Calculated properties

crystal, case, method, remark, result
the aqueous reaction S(O)2(OH)(OOH) + Ge(OH)2(SiH3)2 → H2SO4 + Ge(OH)2(SiH3)(OSiH3), "undissociated molecules at 1 mol/L in pure water, no explicit solvent", ωB97M-V/C-PCM//B3LYP-D4, checked against only a few measurements, Gibbs energy of reaction at 25 °C -478.3 kJ/mol
aqueous-phase reaction between Br₂ and InCl₂(SbH₂)(H₂O) forming SbH₂Br and InBrCl₂(H₂O), "1 M in pure H2O, no dissociation, no explicit solvent waters", PBE0-D3(BJ)/SMD//B3LYP-D4, checked against only a few measurements, Gibbs energy of reaction at 25 °C -208.0 kJ/mol
aqueous-phase reaction between HF and Si(OH)₃(OBF₂) forming BF₃ and Si(OH)₄, "1 M in pure H2O, no dissociation, no explicit solvent waters", LC-ωPBE-D3(BJ)/SMD//B3LYP-D4, "ωB97M-V favors borates' fluorination far too much, to judge by measurements; the continuum hydrates HF too weakly", Gibbs energy of reaction at 25 °C -10.8 kJ/mol
the aqueous reaction NH3 + Ti(OH)3(OTi(OH)3) → Ti(OH)3(NH2) + Ti(OH)4, "undissociated molecules at 1 mol/L in pure water, no explicit solvent", LC-ωPBE-D3(BJ)/SMD//B3LYP-D4, checked against only a few measurements, Gibbs energy of reaction at 25 °C 20.9 kJ/mol
the aqueous reaction Si(OH)3(CH=CH2) + HF → CH2(=CH2) + SiF(OH)3, "undissociated molecules at 1 mol/L in pure water, no explicit solvent", PBE0-D3(BJ)/SMD//B3LYP-D4, checked against only a few measurements; the continuum hydrates HF too weakly, Gibbs energy of reaction at 25 °C -129.7 kJ/mol
the aqueous reaction H3PO4 + SiCl(OH)2(NHSiH3) → SiH3(NH2) + SiCl(OH)2(OP(O)(OH)2), "undissociated molecules at 1 mol/L in pure water, no explicit solvent", r2SCAN-D4/SMD//B3LYP-D4, checked against only a few measurements, Gibbs energy of reaction at 25 °C -22.3 kJ/mol
the aqueous reaction NH2OH + Si(OH)3(OSiF3) → SiF3(ONH2) + Si(OH)4, "undissociated molecules at 1 mol/L in pure water, no explicit solvent", r2SCAN-D4/SMD//B3LYP-D4, checked against only a few measurements, Gibbs energy of reaction at 25 °C 16.4 kJ/mol
aqueous-phase reaction between H₃PO₄ and Te(GeH₃)(GeH₂OH) forming P(O)(OH)₂(OGeH₂OH) and TeH(GeH₃), "1 M in pure H2O, no dissociation, no explicit solvent waters", DLPNO-CCSD(T)/CBS//B3LYP-D4 plus ωB97M-V/SMD solvation, checked against only a few measurements, Gibbs energy of reaction at 25 °C 15.6 kJ/mol
aqueous-phase reaction between CH₃C(O)OOH and GeH₃(GeH₃) forming CH₃COOH and GeH₂(OH)(GeH₃), "1 M in pure H2O, no dissociation, no explicit solvent waters", r2SCAN-D4/SMD//B3LYP-D4, checked against only a few measurements, Gibbs energy of reaction at 25 °C -343.2 kJ/mol
aqueous-phase reaction between H₂O and SiF₃(SiH₂OH) forming SiHF₃ and SiH₂(OH)₂, "1 M in pure H2O, no dissociation, no explicit solvent waters", DLPNO-CCSD(T)/CBS//B3LYP-D4 plus ωB97M-V/SMD solvation, checked against only a few measurements, Gibbs energy of reaction at 25 °C -128.0 kJ/mol
aqueous-phase reaction between NH₃ and Si(OH)(NHSiH₃)₃ forming SiH₃(NH₂) and Si(OH)(NH₂)(NHSiH₃)₂, "1 M in pure H2O, no dissociation, no explicit solvent waters", PBE0-D3(BJ)/SMD//B3LYP-D4, checked against only a few measurements, Gibbs energy of reaction at 25 °C 13.5 kJ/mol
aqueous-phase reaction between Br₂ and GaCl₂(PH₂)(H₂O) forming PH₂Br and GaBrCl₂(H₂O), "1 M in pure H2O, no dissociation, no explicit solvent waters", ωB97M-V/SMD//B3LYP-D4, checked against only a few measurements, Gibbs energy of reaction at 25 °C -190.9 kJ/mol; electronic energy of reaction -193.0 kJ/mol
the aqueous reaction H2O + Si(OH)(OSiH3)(NHSiH3)2 → SiH3(NH2) + Si(OH)2(OSiH3)(NHSiH3), "undissociated molecules at 1 mol/L in pure water, no explicit solvent", DLPNO-CCSD(T)/CBS//B3LYP-D4 plus ωB97M-V/SMD solvation, checked against only a few measurements, Gibbs energy of reaction at 25 °C -36.0 kJ/mol
aqueous-phase reaction between HF and Si(OH)₃(CH₂NH₂) forming CH₃(NH₂) and SiF(OH)₃, "1 M in pure H2O, no dissociation, no explicit solvent waters", LC-ωPBE-D3(BJ)/SMD//B3LYP-D4, checked against only a few measurements; the continuum hydrates HF too weakly, Gibbs energy of reaction at 25 °C -146.6 kJ/mol
aqueous-phase reaction between H₂O₂ and SiH₂(SiH₃)₂ forming SiH(OOH)(SiH₃)₂ and H₂, "1 M in pure H2O, no dissociation, no explicit solvent waters", ωB97M-V/C-PCM//B3LYP-D4, checked against only a few measurements, Gibbs energy of reaction at 25 °C -34.7 kJ/mol
H₃PO₄ + InCl₂(NH₂)(H₂O) → NH₃ + P(O)(OH)₂(OInCl₂(H₂O)) in aqueous solution, "1 M in pure H2O, no dissociation, no explicit solvent waters", ωB97M-V/C-PCM//B3LYP-D4, checked against only a few measurements, Gibbs energy of reaction at 25 °C 6.8 kJ/mol
the aqueous reaction Si(CH3)3(OSiH3) + HCl → SiCl(CH3)3 + SiH3(OH), "undissociated molecules at 1 mol/L in pure water, no explicit solvent", r2SCAN-D4/SMD//B3LYP-D4, checked against only a few measurements, Gibbs energy of reaction at 25 °C -6.7 kJ/mol
reaction H₃PO₄ + Sn(OH)₃(NHSn(OH)₃) → Sn(OH)₃(OP(O)(OH)₂) + Sn(OH)₃(NH₂) in aqueous solution, "1 M in pure H2O, no dissociation, no explicit solvent waters", DLPNO-CCSD(T)/CBS//B3LYP-D4 plus ωB97M-V/SMD solvation, checked against only a few measurements, Gibbs energy of reaction at 25 °C -19.3 kJ/mol
the aqueous reaction CH3C(O)OOH + SiHF(GeH3)2 → CH3COOH + SiF(OH)(GeH3)2, "undissociated molecules at 1 mol/L in pure water, no explicit solvent", PBE0-D3(BJ)/SMD//B3LYP-D4, checked against only a few measurements, Gibbs energy of reaction at 25 °C -428.2 kJ/mol
the aqueous reaction H3PO4 + Ge(OH)3(OGeH3) → P(O)(OH)2(OGe(OH)3) + GeH3(OH), "undissociated molecules at 1 mol/L in pure water, no explicit solvent", ωB97M-V/SMD//B3LYP-D4, checked against only a few measurements, Gibbs energy of reaction at 25 °C 4.8 kJ/mol; electronic energy of reaction -1.9 kJ/mol
the aqueous reaction HF + Si(OH)3(OSi(OSiH3)3) → SiF(OH)3 + Si(OH)(OSiH3)3, "undissociated molecules at 1 mol/L in pure water, no explicit solvent", DLPNO-CCSD(T)/CBS//B3LYP-D4 plus ωB97M-V/SMD solvation, checked against only a few measurements; the continuum hydrates HF too weakly, Gibbs energy of reaction at 25 °C -31.5 kJ/mol
the aqueous reaction HBr + GaCl2(AsH2)(H2O) → AsH3 + GaBrCl2(H2O), "undissociated molecules at 1 mol/L in pure water, no explicit solvent", ωB97M-V/C-PCM//B3LYP-D4, checked against only a few measurements, Gibbs energy of reaction at 25 °C -58.4 kJ/mol
aqueous-phase reaction between HCl and Si(OH)₃(OHfF₃) forming Si(OH)₄ and HfF₃Cl, "1 M in pure H2O, no dissociation, no explicit solvent waters", DLPNO-CCSD(T)/CBS//B3LYP-D4 plus ωB97M-V/SMD solvation, checked against only a few measurements, Gibbs energy of reaction at 25 °C -5.3 kJ/mol
aqueous-phase reaction of Y(OH)₂(OHf(OH)₃)(H₂O) with HCl to give HfCl(OH)₃ and Y(OH)₃(H₂O), "1 M in pure H2O, no dissociation, no explicit solvent waters", DLPNO-CCSD(T)/CBS//B3LYP-D4 plus ωB97M-V/SMD solvation, checked against only a few measurements, Gibbs energy of reaction at 25 °C -22.9 kJ/mol